{"compound": "3C-SiC", "space_group": "F-43m", "system": "point defect Ca_Si, defect charge -1, spin moment 1 μB, 1×10²⁰ defects per cm³, phonon-electron scattering not included", "method": "PBEsol (partly with r2SCAN force constants) + T-matrix and Boltzmann transport", "remark": "the same calculation in r2SCAN missed its lab check on dopants that give free carriers; leaves out scattering by the defect's spin or reorientation; from a small supercell, whose images affect the defect strongly; sensitive to a small gap between the defect's levels", "average mass-only phonon-defect scattering rate at 2 THz [ns⁻¹]": 0.014, "average mass-only phonon-defect scattering rate at 3 THz [ns⁻¹]": 0.084, "average mass-only phonon-defect scattering rate at 4 THz [ns⁻¹]": 0.32, "average mass-only phonon-defect scattering rate at 6 THz [ns⁻¹]": 3.0, "average mass-only phonon-defect scattering rate at 8 THz [ns⁻¹]": 19, "average mass-only phonon-defect scattering rate at 12 THz [ns⁻¹]": 16}